compound; theory; energy relative to the starting structure [eV]
Si: the Si(001) surface with 1 B and 2 Si added, structure 861ad0; PBEsol; -2.60